First-principles data

[r²SCAN+rVV10] BiLaPd (F-43m, #216): average QTAIM charge of La = 1.53 e, average QTAIM charge of Pd = -0.88 e, average QTAIM charge of Bi = -0.64 e
[r²SCAN] rock-salt CV (Fm-3m, #225): average QTAIM charge of V = 1.61 e, average QTAIM charge of C = -1.61 e
[r²SCAN+rVV10] C13H21NaO4 (P1, #1): average QTAIM charge of Na = 0.89 e, average QTAIM charge of H = 0.13 e, average QTAIM charge of C = 0.12 e, average QTAIM charge of O = -1.29 e
[r²SCAN] Na3O6RhSc2 (C2/m, #12): average QTAIM charge of Na = 0.86 e, average QTAIM charge of Sc = 2.05 e, average QTAIM charge of Rh = 1.23 e, average QTAIM charge of O = -1.32 e
[r²SCAN] H6Na4Ru (R-3c, #167): average QTAIM charge of Na = 0.83 e, average QTAIM charge of Ru = 0.07 e, average QTAIM charge of H = -0.56 e
[r²SCAN+rVV10] Br4ORb6 (R-3c, #167): average QTAIM charge of Rb = 0.81 e, average QTAIM charge of O = -1.49 e, average QTAIM charge of Br = -0.84 e
[r²SCAN+U] MgMn3O12Y4 (P-1, #2): average QTAIM charge of Y = 2.24 e, average QTAIM charge of Mg = 1.75 e, average QTAIM charge of Mn = 1.87 e, average QTAIM charge of O = -1.36 e
[r²SCAN+rVV10] CaMo6Te8 (R-3, #148): average QTAIM charge of Ca = 1.48 e, average QTAIM charge of Mo = 0.58 e, average QTAIM charge of Te = -0.62 e
[r²SCAN+rVV10] C4H7NO5 (P212121, #19): average QTAIM charge of C = 1.09 e, average QTAIM charge of H = 0.44 e, average QTAIM charge of O = -1.23 e, average QTAIM charge of N = -1.31 e
[r²SCAN] P2Sc3Te (P-3m1, #164): average QTAIM charge of Sc = 1.66 e, average QTAIM charge of P = -1.86 e, average QTAIM charge of Te = -1.26 e
[r²SCAN] Al2AuFe (P4/mmm, #123): average QTAIM charge of Fe = -1.81 e, average QTAIM charge of Au = -1.67 e, average QTAIM charge of Al = 1.74 e
[r²SCAN] Al4Ni2ScZr (Amm2, #38): average QTAIM charge of Sc = 1.52 e, average QTAIM charge of Zr = 1.37 e, average QTAIM charge of Ni = -3.25 e, average QTAIM charge of Al = 0.90 e